{"formula": "foordite (tin niobate)", "xc": "r2SCAN", "mass density [g cm⁻³]": 5.67, "signed distance to the hull of all other phases (positive above) [meV/atom]": -29, "cohesive energy per atom [eV atom⁻¹]": 6.27}
{"formula": "monoclinic BiIr2O7", "sg": "P2/c", "xc": "r2SCAN+rVV10", "mass density [g cm⁻³]": 10.27, "signed distance to the hull of all other phases (positive above) [meV/atom]": 42, "cohesive energy per atom [eV atom⁻¹]": 4.69, "DOS at E_F [per eV per atom]": 0.52}